Calculated properties

[r2SCAN on r2SCAN+rVV10 geometries] chlorinated rutile TiO2(110), with 2.6 terminal Cl and 2.6 bridging Cl per nm², intact adsorbed EtOH, adsorbate coverage of 0.87 per nm²: E_vac(with adsorbate) − E_vac(without adsorbate) = -0.62 eV
[r2SCAN on r2SCAN+rVV10 geometries] hydroxylated wurtzite ZnO(0001) surface with 5.6 OH per nm² in bridge sites, adsorbed product of the step O-H* + O-GaMe2* → (O)2GaMe* + CH4 (earlier: GaMe3 binds at O-H and loses Me as CH4), adsorbate coverage of 0.92 per nm² (remark: the slab has an unscreened polarization field; the product may have lower forms): E_vac(with adsorbate) − E_vac(without adsorbate) = 0.98 eV